When the gas-phase dissociative electron attachment e⁻ + Ti(iPr)Cl3 → TiCl3⁻ + iPr is calculated with r2SCAN-D4//ωB97X-D3(BJ) (remark: not checked against measurements), the minimum energy thermochemically required for the reaction at 0 K is 0.21 eV.
When the electron-attachment-induced dissociation of vapor-phase CHF=CF into C2F2⁻ and neutral H (parent molecule: 1,2-difluorovinyl radical) is calculated with CCSD(T)//ωB97X-D3(BJ) (remark: not checked against measurements), the minimum energy thermochemically required for the reaction at 0 K is 2.08 eV.
We ran ωB97M-V//ωB97X-D3(BJ) on the gas-phase ion-pair formation e⁻ + BH2(OiPr) → BH2⁻ + OiPr⁺ (rearranged) + e⁻ (remark: not checked against measurements; a ground state's spin is unsure) and found that its minimum energy thermochemically required for the reaction at 0 K is 11.39 eV.
We ran B2GP-PLYP-D3(BJ)//ωB97X-D3(BJ) on the gas-phase dissociative ionization e⁻ + SiCl3(StBu) → SiCl3⁺ + StBu + 2 e⁻ (remark: not checked against measurements) and found that its minimum energy thermochemically required for the reaction at 0 K is 11.55 eV.
When the gas-phase dissociative ionization e⁻ + GaMe(OSiMe3) → Ga(OSiMe3)⁺ + CH3 + 2 e⁻ is calculated with ωB97M-V//ωB97X-D3(BJ) (remark: not checked against measurements), the minimum energy thermochemically required for the reaction at 0 K is 9.57 eV.
When the gas-phase ion-pair formation e⁻ + CH2OH → CH2⁺ + OH⁻ + e⁻ (parent molecule: hydroxymethyl radical) is calculated with CCSD(T)//ωB97X-D3(BJ) (remark: not checked against measurements), the minimum energy thermochemically required for the reaction at 0 K is 13.05 eV.
We ran PBE0-D3(BJ)//ωB97X-D3(BJ) on dissociative ionization of gaseous CaI by electron impact to give Ca + I⁺ + 2 e⁻ (remark: not checked against measurements) and found that its minimum energy thermochemically required for the reaction at 0 K is 13.31 eV.
When the gas-phase dissociative electron attachment e⁻ + BMe2(OCH2CF3) → BMe(OCH2CF3)⁻ + CH3 is calculated with r2SCAN-D4//ωB97X-D3(BJ) (remark: not checked against measurements), the minimum energy thermochemically required for the reaction at 0 K is 3.74 eV.
When the gas-phase dissociative electron attachment e⁻ + CH2SiMe3 → SiMe3⁻ + CH2 (parent molecule: trimethylsilylmethyl radical) is calculated with CCSD(T)//ωB97X-D3(BJ) (remark: not checked against measurements), the minimum energy thermochemically required for the reaction at 0 K is 3.43 eV.
When the gas-phase dissociative electron attachment e⁻ + Rh(PF3)2 → Rh(PF3)⁻ + PF3 is calculated with r2SCAN-D4//ωB97X-D3(BJ) (remark: not checked against measurements), the minimum energy thermochemically required for the reaction at 0 K is 0.33 eV.
We ran PBE0-D3(BJ)//ωB97X-D3(BJ) on the gas-phase dissociative ionization e⁻ + ZrF(NMe2)2 → Zr(NMe2)2⁺ + F + 2 e⁻ (remark: not checked against measurements) and found that its minimum energy thermochemically required for the reaction at 0 K is 12.24 eV.
We ran ωB97M-V//ωB97X-D3(BJ) on the reaction YI3(g) + e⁻ → YI2⁻(g) + I(g) (remark: not checked against measurements) and found that its minimum energy thermochemically required for the reaction at 0 K is 1.99 eV.
When the reaction ZrH4(g) + e⁻ → ZrH3⁻(g) + H(g) is calculated with CCSD(T)//ωB97X-D3(BJ) (remark: not checked against measurements; a ground state's spin is unsure), the minimum energy thermochemically required for the reaction at 0 K is 2.37 eV.
When the gas-phase dissociative electron attachment e⁻ + SiF2(NHtBu) → SiF(NHtBu) + F⁻ is calculated with PBE0-D3(BJ)//ωB97X-D3(BJ) (remark: not checked against measurements), the minimum energy thermochemically required for the reaction at 0 K is 1.32 eV.
When the gas-phase dissociative electron attachment e⁻ + P(iPr)Cl2 → P(iPr)Cl + Cl⁻ is calculated with B2GP-PLYP-D3(BJ)//ωB97X-D3(BJ) (remark: not checked against measurements), the minimum energy thermochemically required for the reaction at 0 K is -0.12 eV.
When the reaction WOF4(g) + e⁻ → WF4⁻(g) + O(g) is calculated with ωB97M-V//ωB97X-D3(BJ) (remark: not checked against measurements), the minimum energy thermochemically required for the reaction at 0 K is 4.84 eV.